HfAuMn (I4mm) was studied in TM (remark: not the ground state), where its net spin moment equals 0.00 Bohr magnetons per atom.